Computed values

Formula	Symmetry	System	Functional	Remark	DOS near EF (about ±0.4 eV) [states/eV per atom]
HfNb3C2N2	P-6m2	S substituting for N, 1 in 8	DFT (PBE)	-	0.392
TaWSSe3	P3m1	-	rev-vdW-DF2	doubtful	0.384